Computed values

In the lab, Al (Fm-3m) shows a C44 of 28.53 GPa (single crystal, 298 K), a Poisson's ratio of 0.34 (bulk), a longitudinal speed of sound of 6.26 km/s (293 K, isotropic solid), a transverse speed of sound of 3.13 km/s (at 5 MHz) and a Debye temperature of 428 K (referred to 0 K). According to DFT-PBE, Al (aluminium) has a C44 of 35.02 GPa, a Poisson's ratio (Hill) of 0.323, a longitudinal wave speed cL in a polycrystal of 6.657 km/s, a transverse wave speed cT in a polycrystalline solid of 3.406 km/s and a Debye temperature ΘD from the average sound velocity of 446.4 K.
According to GLLB-SC, InGaO3 in R3c (-3% equibiaxial strain in (0001)) (remark: doubtful) has a mh* (harmonic average over directions) of 2.134 m_e.
At the DFT-PBEsol level, Sn3SeTe2 in P-3m1 (-1.2% equibiaxial strain in (0001)) shows a strain along the (0001) plane normal of 1.308 %.
According to DFT (r2SCAN), HfZr2TiO8 in I-42m (remark: without LO-TO splitting) has a highest-frequency Γ mode without LO–TO splitting of 751 1/cm.
At the DFT-PBE level, TiNbAlC in P-3m1 (-1.5% equibiaxial strain in (0001)) shows a lattice constant a of 3.046 Å, a unit-cell edge length c of 13.99 Å, a density of 5.314 g/cm³, an average nearest-neighbor distance ⟨dNN⟩ of 2.321 Å, a shortest Nb–neighbor distance in the first coordination shell of 2.165 Å and a distance from Nb to its farthest first-shell neighbor of 2.165 Å.
According to DFT-PBEsol, wurtzite Si0.5Ge0.5 has a computed minimum direct energy gap of 0.410 eV.
At the GLLB-SC level, ordered Ge0.5Si0.5O2 in Imm2 shows a conduction-band effective mass of 0.66 m_e.
At the PBE+D3(BJ) level, SnCl3 in P-31m shows a volume per atom of 27.7 Å³/atom.
At the DFT-PBE level, In5GaAlN7 in R3m (-1.2% equibiaxial strain in (0001)) shows a computed band gap of 0.00 eV.
According to DFT-PBE, TaNbCo6 in P-6m2 has a volume per atom of 12.0 Å³/atom.
According to DFT-PBEsol, ZrSiC2 in P63mc has a computed minimum direct energy gap of 0.838 eV.
At the PBE+D3(BJ) level, a two-dimensional crystal of GeS (germanium(II) sulfide) (biaxial strain ε∥ = +1.5%) shows an E_vac − E_VBM of 5.01 eV.